Simulation summary

Sr3SbBr3 in Pm-3m, neutral Sb-on-Br antisite, 28-atom supercell by DFT-PBEsol (remark: doubtful: the moment doesn't fit the electron count, so bands are partly filled on this k-mesh) -> total magnetic moment per cell 1.832 Bohr magnetons, maximum local spin moment 0.685 Bohr magnetons
InCu2LaO4 in P-3m1, neutral Cu-on-La antisite, 32-atom supercell by PBEsol+SOC -> total magnetic moment per cell 1.99 Bohr magnetons, maximum local spin moment 0.715 Bohr magnetons, highest atom-resolved orbital moment mL in absolute value 0.084 Bohr magnetons
rock-salt SnSe, Co at the Sn position, 3.7% Co doping by DFT (LDA) (remark: doubtful: the moment doesn't fit the electron count, so bands are partly filled on this k-mesh) -> total magnetic moment per cell 2.836 Bohr magnetons, maximum local spin moment 2.001 Bohr magnetons
CaSnO3 in R-3, K substituting for Ca, 1 in 6 by r2SCAN+D3(BJ) -> total magnetic moment per cell 1 Bohr magnetons, maximum local spin moment 0.214 Bohr magnetons
ZrSiO4 in I41/amd, Be at the Si position, 12.5% Be doping by DFT (r2SCAN) -> total magnetic moment per cell 2 Bohr magnetons, maximum local spin moment 0.339 Bohr magnetons
AuPO4 in C2/c, Sn at the Au position, 1 of 6 replaced by DFT (LDA) -> total magnetic moment per cell 1 Bohr magnetons, maximum local spin moment 0.491 Bohr magnetons
Be5Zn5S8Te2 in Cm, Au substituting for Zn (site 3 of 5), 1 in 10 by RS-DDH (remark: doubtful) -> total magnetic moment per cell 0.000 Bohr magnetons, maximum local spin moment 0.123 Bohr magnetons
alpha-Cu3V2O8 in P-1, Mn substituting for Cu (4-fold site), 1 in 6 by GAM (remark: doubtful: the moment doesn't fit the electron count, so bands are partly filled on this k-mesh) -> total magnetic moment per cell 5.054 Bohr magnetons, maximum local spin moment 3.768 Bohr magnetons
AlCoMn2 in F-43m, Ag at the Mn position (next to 4 Al and 4 Mn), 6.25% Ag doping by DFT-PBEsol (remark: doubtful) -> total magnetic moment per cell 20 Bohr magnetons, maximum local spin moment 2.549 Bohr magnetons
RbLiTe in P4/nmm, Ba substituting for Rb, 1 in 16 by DFT (r2SCAN) (remark: doubtful: the moment doesn't fit the electron count, so bands are partly filled on this k-mesh) -> total magnetic moment per cell 0.750 Bohr magnetons, maximum local spin moment 0.204 Bohr magnetons
Ir3Ru in I4/mmm, Co at the Ru position, 1 of 8 replaced by hybrid DFT (HSE06) (remark: doubtful) -> total magnetic moment per cell 2.993 Bohr magnetons
SnS2 in R-3m, Ag at the Sn position (site 1 of 2), 1 of 12 replaced by HISS (remark: doubtful) -> total magnetic moment per cell 0.500 Bohr magnetons, maximum local spin moment 0.102 Bohr magnetons
SnAlBaH in P3m1, neutral vacant Sn site, 36-atom supercell by mBJ (remark: doubtful) -> total magnetic moment per cell 0.500 Bohr magnetons, maximum local spin moment 0.019 Bohr magnetons
TlO3Cl in R3m, neutral Cl-on-Tl antisite, 35-atom supercell by DFT-PBEsol (remark: doubtful: the moment doesn't fit the electron count, so bands are partly filled on this k-mesh) -> total magnetic moment per cell 1.794 Bohr magnetons, maximum local spin moment 0.410 Bohr magnetons
monoclinic VInO4 in C2/m, Zr at the In position (site 2 of 2), 1 of 4 replaced by optB88-vdW -> total magnetic moment per cell 1 Bohr magnetons, maximum local spin moment 0.348 Bohr magnetons
ZrBaO3 in I4/mcm, C at the O position (6-fold site), 4.17% C doping by PBEsol+SOC -> total magnetic moment per cell 2 Bohr magnetons, maximum local spin moment 0.670 Bohr magnetons, highest atom-resolved orbital moment mL in absolute value 0.001 Bohr magnetons